Simulation summary

PBEsol run on CuFr₂Cl₅ (space group P4/mmm) (remark: doubtful: the average over energy may be far from the value at the Fermi level itself, and can even change the other way) finished: electronic density of states near the Fermi level (within about 0.2 eV) = 0.509 states/eV per atom
MS2 run on Sr2CoAl (space group R3m) (remark: doubtful: it includes the strain energy of another functional's geometry) finished: formation energy from the elements = 0.1 eV per atom
PBEsol run on AuAg₃S₂ (space group R32) (remark: without LO-TO splitting) finished: maximum zone-center phonon frequency (no LO-TO splitting) = 345 cm^-1
HSE06 run on Ge4SnSTe4 (space group R-3m) finished: calculated E_g^dir = 0.220 eV
HSE06 run on silver hydrogen difluoride (AgHF₂) (space group P6₃/mmc) finished: theoretical density = 4.149 g cm⁻³, ⟨d_NN⟩ = 1.475 angstrom, a-axis length = 3.817 angstrom, lattice constant c = 9.320 angstrom, Ag-site bond length averaged over the 6 nearest neighbours = 2.509 angstrom
HSE06+BSE run on CrF6 (space group R-3), at 4 GPa finished: E_b (lowest direct exciton) = 2.186 eV, first bright exciton energy E_X = 2.338 eV
r2SCAN run on Ni₃PtFe₂V₂ (space group I4mm) (remark: without LO-TO splitting) finished: maximum zone-center phonon frequency (no LO-TO splitting) = 307 cm^-1
SevenNet-l3i5 (machine-learned potential) run on YNi3 (space group R-3m) finished: formation energy from the elements = -0.4 eV per atom
SCAN run on RhLuNaSb (space group P4̄3m) (remark: doubtful: it includes the strain energy of another functional's geometry) finished: formation energy from the elements = -0.5 eV per atom
HSE06 run on Zn₂Ag₂Pd (space group R3̄m) (remark: doubtful: it includes the strain energy of another functional's geometry) finished: formation energy from the elements = -0.3 eV per atom
SCAN+rVV10 run on Nb5Mn4Rh (space group P4/mmm) finished: calculated bandgap energy = 0.0 eV
EV93 run on carborundum (SiC) (space group P3m1), +2% strain along [11̄00], no Poisson relaxation finished: directional harmonic mean hole mass ⟨1/m_h*⟩⁻¹ = 0.565 m0, median optical excitation energy = 7.465 eV [measured: unstrained SiC (α, hexagonal, P63mc): hole mass 1 m_e]
PET-OMat-S+D3(BJ) (machine-learned potential) run on C10H12O8 (space group P-1), at 6 GPa (remark: doubtful: it relaxed to a cell whose proportions differ from the given one's by over 8%; without LO-TO splitting) finished: maximum zone-center phonon frequency (no LO-TO splitting) = 3194 cm^-1
MVS run on ScAgSe₂ (space group P3m1), constrained to the AgAlSe₂ lattice finished: average electron effective mass = 0.65 m0
LDA run on PdN₂F₁₄ (space group I4/m) finished: calculated bandgap energy = 2.4 eV
HSE06 run on FeMn₃ (space group P6₃/mmc) finished: calculated bandgap energy = 0.0 eV